First-principles data

At the transition-state theory on rev-vdW-DF2//r²SCAN+rVV10 level, the reaction AlMe2(OiPr) → AlMe(OiPr)* + Me* (AlMe2(OiPr) = isopropoxodimethylaluminium) at a full inhibitor layer of acetic acid (bound by AcOH → C2H3O2* + ½ H2; 7.6 per nm²) on clean Ru(0001) (1.57 nm² cell, gas at 10 Pa) (remark: not checked against measurements; from a constrained structure, not a true saddle; the final products' energy is unknown; with estimated vibrations) shows a log₁₀ of the net reaction rate per surface site (s⁻¹) at 150 °C, side reactions ignored of -46.3, a log₁₀ of the net reaction rate per surface site (s⁻¹) at 250 °C, side reactions ignored of -37.9 and a log₁₀ of the net reaction rate per surface site (s⁻¹) at 350 °C, side reactions ignored of -32.2.
At the r²SCAN+rVV10 level, one CO molecule in a-SiBCN (8 at.% H, Si₂₈B₂₄N₅₄C₈H₁₀ supercell) (at one cell's lowest site, centred 2.75 Å from the nearest atom of the undisturbed glass, closest contact C to Si 2.05 Å) (remark: not checked against measurements; the glass is a bond-switching model; bonds of the glass change; for the intact gas, which may also react with the glass; counted from a lower form of the glass) shows an E_sol (vs. free gas, < 0 if bound) of -0.68 eV and a ZPE correction to E_sol of 0.07 eV.
At the ωB97M-V//ωB97X-D3(BJ) level, gaseous Y(OH)2⁻ (anion of: dihydroxoyttrium) shows a multiplicity of the electronic ground state of 1.
At the scalar-relativistic CCSD(T) level, an isolated neutral Ne–K atom pair (lowest electronic state found, head-on collision, by centre-of-mass energy) (remark: not checked against measurements) shows a r_min(E = 1000 eV) of 0.3844 Å and a r_min(E = 3000 eV) of 0.234 Å.
According to r²SCAN+rVV10, Cu_5 cluster on the clean RuAl(110) surface (lowest form found, unreacted with the surface) (remark: this method missed its lab check; the program warned about an electronic state; the slab's magnetism may be an artefact) has an average adatom–adatom binding energy per atom of the cluster, isolated-adatom reference (positive = attractive) of 0.37 eV, an E_detach (one atom to an isolated adatom) of 0.56 eV, an energy per atom relative to the bulk metal of 0.29 eV, an Eb = (E_slab + n E_atom − E_cluster/slab)/n of 3.84 eV and an energy to split into supported clusters of 3 and 2 atoms of 0.83 eV.
According to ωB97M(2) with measured sublimation enthalpies and rev-vdW-DF2's formation energy of the solid, the reaction Pt(CH3)3Cp(g) + SiH3N(CH3)2(g) → PtSi(s) + CpH(g) + CH3NCH2(g) + 3/2 C2H4(g) + 3 H2(g) (remark: the same calculation in ωB97M-V missed its lab check) has an enthalpy change of the reaction at 298 K of 0.00 eV.
According to r²SCAN, S substituting for Al at the Σ5 (310)[001] symmetric tilt grain boundary in IrAl with the CsCl structure (substituting on the most open Al site, one solute atom per 0.85 nm²) (remark: not checked against measurements) has a segregation energy relative to a substitutional site in bulk IrAl (negative = favorable segregation) of -2.19 eV.
At the DLPNO-CCSD(T)/CBS//B3LYP-D4 plus ωB97M-V/SMD solvation with no outer waters and a literature proton hydration energy level, C₆H₅NO₂(aq) ⇌ H⁺(aq) + C₆H₄NO₂⁻(aq) (ligand, in any protonation state: picolinate) (remark: the same calculation in ωB97M-V/SMD missed its lab check; the method's mean absolute error on like measurements is 3.2 log units) shows a pK_a at 25 °C of 7.5.